Computed values

formula  space group  theory  result
trigonal AlSnAsO$_{6}$  No. 163  r2SCAN  m$_{e}$* in the ab plane 0.30 m_0; electron m* (∥ c) 0.28 m_0
Sr2RhO4  I41/acd  r2SCAN  partial DOS of Sr 4d states at E$_{F}$ per eV and Sr atom 0.040; partial DOS of Rh 4d states at E$_{F}$ per eV and Rh atom 1.47; partial DOS of O 2p states at E$_{F}$ per eV and O atom 0.24
orthorhombic La$_{2}$CuInSe$_{4}$  No. 63  r²SCAN+rVV10  hole effective mass along the b axis 0.73 m_0; m$_{h}$* (∥ a) 0.88 m_0; hole mass parallel to the c-axis 2.4 m_0
tetragonal Zr$_{5}$Co$_{2}$Rh  No. 140  r2SCAN  mean Bader charge on zirconium atoms 1.19 e; mean Bader charge on cobalt atoms -1.73 e; mean Bader charge on rhodium atoms -2.51 e
orthorhombic CsTmZnTe$_{3}$  No. 63  r²SCAN+rVV10  V$_{zz}$(Cs) 4.05 ×10²¹ V/m²; cesium electric field gradient (EFG) asymmetry parameter 0.34; abs(C$_{Q}$) for Cs 0.336 MHz; highest NQR transition frequency for Cs 0.071 MHz; V$_{zz}$(Zn) -2.60 ×10²¹ V/m²; zinc electric field gradient (EFG) asymmetry parameter 0.58
monoclinic PS$_{2}$  No. 4  r²SCAN+rVV10  atomic volume 22 Å³/atom
orthorhombic V$_{6}$CuAl$_{5}$  No. 71  r2SCAN  C$_{11}$ 215 GPa; C$_{12}$ 54.7 GPa; C$_{13}$ 76.0 GPa; C$_{22}$ 234 GPa; C$_{23}$ 107 GPa; C$_{33}$ 187 GPa
orthorhombic KPtPaSe$_{3}$  No. 63  r²SCAN+rVV10  VB1–VB2 splitting 0.03 eV
NbV4Ru5  P4/mmm  r2SCAN  resistivity–mean free path product along the worst axis 54.7 ×10⁻¹⁶ Ω m²
orthorhombic La$_{2}$Co$_{2}$Ga  No. 71  r2SCAN  resistivity–mean free path product along the worst axis 30.7 ×10⁻¹⁶ Ω m²
Zr3NbAl2  P-3m1  r2SCAN  plasma frequency 2.96 eV; RMS Fermi velocity 3.02 ×10⁵ m/s; ρλ 18.0 ×10⁻¹⁶ Ω m²; lowest plasma frequency ω$_{p}$ 2.60 eV; largest principal plasma frequency 3.57 eV; product of bulk resistivity and mean free path (ρ$_{0λ}$) along the optimal axis 12.7 ×10⁻¹⁶ Ω m²
triclinic C$_{30}$H$_{28}$N$_{2}$O$_{4}$  No. 2  r²SCAN+rVV10  effective mass m$_{n}$* for electrons 2° away from the a axis 5.2 m_0; electron effective mass m$_{e}$* (19° off the b-axis) 24 m_0